DFT results

When As on the Ga site next to Ga on the As site in cubic GaAs (charge +1, spin 1/2, about Cs symmetry, nucleus: As with 4 Ga at 2.45 to 2.46 Å, 3.97 Å from the atom with the most spin, mean of 2 alike) is calculated with r²SCAN on HSE06 geometries (remark: probably depends on the cell's size; sensitive to the k-mesh; rough, as it's sensitive to the k-mesh), the quadrupole coupling eQVzz/h of ⁷⁵As is -12.7 MHz.